1. tetragonal AlCuNi2 (space group I-4m2): SevenNet-l3i5 (machine-learned potential) softest optical mode frequency at q = 0 (negative if unstable) 166.8 1/cm
2. tetragonal Ni4CoFe5 (space group P4/mmm): MEAM (force field) softest optical mode frequency at q = 0 (negative if unstable) 54.82 1/cm